Computed values

1. YBaB12 (P4/mmm): DFT (r2SCAN) orbital-resolved DOS at EF for Ba 5d (eV⁻¹ per Ba atom) 0.11, orbital-resolved DOS at EF for Y 4d (eV⁻¹ per Y atom) 0.37, orbital-resolved DOS at EF for B 2p (eV⁻¹ per B atom) 0.040
2. C14H20N2NiO8S2 (P-1): r²SCAN+rVV10 electron band mass 3.90 m_0
3. C15H14BrN (Cc): r²SCAN+rVV10 abs(CQ) for Br 542 MHz, highest zero-field quadrupole resonance frequency of the Br nuclei 272 MHz
4. Ti2GeH (I4/mcm): DFT (r2SCAN) absorptive part ε2 of the interband dielectric function averaged from 800 to 2500 nm 25
5. Al3RuCa2 (P6_3/mmc): DFT (r2SCAN) absorptive part of the interband relative permittivity at 0.5 eV 57, absorptive part of the interband relative permittivity at 0.75 eV 47, absorptive part of the interband relative permittivity at 1 eV 26, absorptive part of the interband relative permittivity at 1.25 eV 19, absorptive part of the interband relative permittivity at 1.5 eV 17, absorptive part of the interband relative permittivity at 2 eV 19
6. Ag3Sb4Te8 (C2/m): r²SCAN+rVV10 orbital-resolved DOS at EF for Ag 4d (eV⁻¹ per Ag atom) 0.19, orbital-resolved DOS at EF for Sb 5s (eV⁻¹ per Sb atom) 0.094, orbital-resolved DOS at EF for Sb 5p (eV⁻¹ per Sb atom) 0.23, orbital-resolved DOS at EF for Te 5s (eV⁻¹ per Te atom) 0.015, orbital-resolved DOS at EF for Te 5p (eV⁻¹ per Te atom) 0.55
7. Co2O3H3Cl (C2/m): r²SCAN+U valence band effective density of states Nv at 300 K 4.4e+19 per cm³, spacing between the uppermost valence band and the next one of like spin 0.30 eV, energy distance to the opposite-spin VBM 0.40 eV
8. Ce3K2S6 (C2/m): hybrid DFT (HSE06) calculated band gap 1.4 eV
9. TcCsH2Br8 (P-1): r²SCAN+rVV10 avg. Bader charge (Cs) 0.86 e, avg. Bader charge (Tc) 1.43 e, avg. Bader charge (H) 0.22 e, avg. Bader charge (Br) -0.34 e
10. Zn6Hf6O (Fd-3m): DFT (r2SCAN) mean Bader atomic volume of hafnium 17.1 Å^3, mean Bader atomic volume of zinc 16.0 Å^3, mean Bader atomic volume of oxygen 10.6 Å^3
11. MnV3S8 (P63mc): DFT (r2SCAN) principal EFG component Vzz at the Mn site -0.60 ×10²¹ V/m², Mn-site field-gradient asymmetry parameter 0.00, abs(CQ) for Mn 4.76 MHz, highest zero-field quadrupole resonance frequency of the Mn nuclei 1.43 MHz, principal EFG component Vzz at the V site -3.06 ×10²¹ V/m², V-site field-gradient asymmetry parameter 0.27
12. RhNiAs6 (C2/m): DFT (r2SCAN) avg. Bader charge (Ni) 0.13 e, avg. Bader charge (Rh) -0.13 e, avg. Bader charge (As) 0.00 e
13. Cs3RbK2I6 (C2/m): r²SCAN+rVV10 5p orbital population per I atom (occupied states) 5.8, barycentre of the filled part of the I 5p band referenced to the valence band edge Ev -0.44 eV
14. In3Zn2La3 (Immm): DFT (r2SCAN) 5s orbital population per In atom (occupied states) 1.2, band center ε_5s − EF of occupied In states -5.37 eV, 5p orbital population per In atom (occupied states) 2.2, band center ε_5p − EF of occupied In states -1.84 eV
15. AuBa6N (P-31m): r²SCAN+rVV10 5p orbital population per Ba atom (occupied states) 6.0, band center ε_5p − EF of occupied Ba states -14.42 eV, 5d orbital population per Au atom (occupied states) 9.8, band center ε_5d − EF of occupied Au states -5.11 eV, 2p orbital population per N atom (occupied states) 4.8, band center ε_2p − EF of occupied N states -2.12 eV
16. GaFeV2 (F-43m): DFT (r2SCAN) reflectance trough wavelength 460 nm, reflectivity at the dip 50 %
17. ZnNi6Cr (P4/mmm): DFT (r2SCAN) total magnetic moment per atom 0.1 μB/atom
18. Pt2Te2Se (R-3m): r²SCAN+rVV10 cell volume per atom 23 A^3/atom
19. Cu2Ni5Co2 (C2/m): DFT (r2SCAN) volume magnetization μ0M 0.84 T, spin polarization at EF -61 %
20. Nb4Ta3 (I4/mmm): DFT (r2SCAN) plasma energy 8.25 eV, rms Fermi velocity ⟨v_F²⟩^(1/2) 5.96 ×10⁵ m/s, ρλ 4.55 ×10⁻¹⁶ Ω m², lowest plasma frequency ωp 7.84 eV, maximum plasma energy ħω_p 8.45 eV, ρ × λ (best axis) 4.28 ×10⁻¹⁶ Ω m²
21. SnNi2Er2 (P4/mbm): DFT (r2SCAN) plasma energy 4.19 eV, rms Fermi velocity ⟨v_F²⟩^(1/2) 4.86 ×10⁵ m/s, ρλ 14.8 ×10⁻¹⁶ Ω m², lowest plasma frequency ωp 3.38 eV, maximum plasma energy ħω_p 5.46 eV, ρ × λ (best axis) 9.81 ×10⁻¹⁶ Ω m²
22. SnMg2SrGe (I4mm): DFT (r2SCAN) mean Bader atomic volume of strontium 21.6 Å^3, mean Bader atomic volume of magnesium 7.8 Å^3, mean Bader atomic volume of tin 48.1 Å^3, mean Bader atomic volume of germanium 43.4 Å^3
23. C18H14CuN8O8S2 (P-1): r²SCAN+rVV10 abs(CQ) for S 30.9 MHz, highest zero-field quadrupole resonance frequency of the S nuclei 16.7 MHz
24. Al3ZnZr2 (R-3m): DFT (r2SCAN) real dielectric function ε1(633 nm) 7.8, imaginary part of the dielectric constant at a wavelength of 633 nm 28
25. SnGaNi (F-43m): DFT (r2SCAN) C_abs/V of a small sphere in water (400–700 nm) 12 μm²/μm³, C_abs/V of a small sphere in water (700–1350 nm) 7.9 μm²/μm³
26. Zn3GeF8 (Cm): r²SCAN shifted to the HSE06 gap E_onset (direct absorption, α = 1/μm) 6.15 eV, calculated onset–gap separation (E_onset − E_gap) 0.62 eV, E_onset (direct absorption, α = 10/μm) 6.22 eV, α_direct at λ = 589 nm 0.00 per μm, theoretical maximum power conversion efficiency of a 0.5 μm thick solar cell from direct absorption 0.0 %
27. Zr4Fe4Si7 (I4/mmm): DFT (r2SCAN) logarithmic volume derivative of the magnetic moment 2.84, bulk modulus (K) 157 GPa
28. Al2Ga2Pr (I4/mmm): DFT (r2SCAN) maximum ρλ over the transport axes 15.3 ×10⁻¹⁶ Ω m²
29. CuAsF7 (Imma): DFT (r2SCAN) first-order pressure coefficient of the electronic gap -6.8 meV/GPa, calculated band gap volume deformation potential 0.07 eV, calculated volume deformation potential of the minimum direct band gap 0.17 eV, logarithmic volume derivative of the magnetic moment -0.02, bulk modulus (K) 9.9 GPa
30. In9La2Sr (P4/mmm): DFT (r2SCAN) principal EFG component Vzz at the Sr site 0.55 ×10²¹ V/m², Sr-site field-gradient asymmetry parameter 0.00, abs(CQ) for Sr 4.02 MHz, highest zero-field quadrupole resonance frequency of the Sr nuclei 0.670 MHz, principal EFG component Vzz at the La site -0.40 ×10²¹ V/m², La-site field-gradient asymmetry parameter 0.00
31. Ga3Pd4YSr2 (P-4m2): DFT (r2SCAN) elastic constant C11 93.0 GPa, elastic constant C12 64.0 GPa, elastic constant C13 66.9 GPa, elastic constant C33 113 GPa, elastic constant C44 21.3 GPa, elastic constant C66 26.8 GPa
32. Cu6RhLi (P-6m2): DFT (r2SCAN) CIE 1976 lightness 83, CIELAB a* (+ red, − green) 0.00, b* 2, C*ab 2